Simulation summary

[rSCAN] P3 Rh4 Sr1 (P4/mmm) (remark: doubtful: it includes the strain energy of another functional's geometry): ΔH_f = -0.96 eV per atom
[DFT-PBEsol] Cs1 F6 Tc1 (R3̄m), -3% (0001) biaxial strain: volume per atom = 17.5 Å³/atom